First-principles data

titanite-type CaGe2O5 (space group C2/c), Zn substituting for Ge (6-fold site), 1 in 8 by PBEsol+D3 -> calculated largest gap near EF 2.496 eV, calculated E_LUMO − E_HOMO 0.000 eV
AgAlTe2 (space group I-42d), Ge substituting for Te, 1 in 16 by DD-RSH-CAM (remark: doubtful) -> calculated largest gap near EF 1.206 eV; vs lab value: undoped AgAlTe2 (chalcopyrite, I-42d): band gap 2.2 eV